Computed values

compound; symmetry; method; remark; mixing energy relative to SnBi4S7 and SnAs4S7 in the Cm structure [meV per atom]
monoclinic SnBi3AsS7; Cm; DFT-HSE06; doubtful: it includes the strain energy of another functional's geometry; 18.42